DFT results

We ran r2SCAN+rVV10 on In(NMe2)3 adsorbed on α-cristobalite SiO2(101) with 4.9 single silanols per nm² (coverage 0.61 per nm², reacted: InC6H20N3 (with H2 from the surface, on O)) (remark: this method missed its lab check; counts from the monomer, though the vapour can be largely dimers) and found that its reactive chemisorption energy, gas-phase reference (negative = exothermic) is -3.84 eV.